DFT results

freestanding (-111)-oriented monoclinic ZrO2 (P21/c) thin film with a thickness of 6 cation layers, clean film with 2 Sm on the Zr sublattice and 1 O vacancy per cell (A = 44 Å²), Sm in the cation layer nearest the vacuum by one-shot HSE06 on r2SCAN+rVV10 orbitals and geometries (remark: the same calculation in r2SCAN+rVV10 missed its lab check) -> Sm segregation energy relative to the central layer of the film, negative for favorable segregation -1.143 eV per Sm